formula; symmetry; theory; remark; excess enthalpy over a mechanical mixture of I4/m Ga₂Se₅ and I4/m Ga₂S₅ [meV/atom]
Ga2Se3S2; Cm; LDA; doubtful: it includes the strain energy of another functional's geometry; 3.512